Calculated properties

IrSbTe (space group P213), +2% biaxial strain in the (111) plane, other dimensions held by r²SCANh → theoretical band gap 1.41 eV
Ge2NbZr2 (space group P4/mbm) by SevenNet-l3i5 (machine-learned potential) → elastic constant C44 55.82 GPa, Poisson's ratio (Hill average) 0.337, longitudinal speed of sound in a polycrystal 5.357 km/s, transverse speed of sound in a polycrystal 2.657 km/s, elastic Debye temperature 333.3 K